compound & space group & functional & average distance between Br and its 16 nearest neighbours [angstrom] \\
\hline
LaCN2Br & P21/m & r2SCAN & 3.365 \\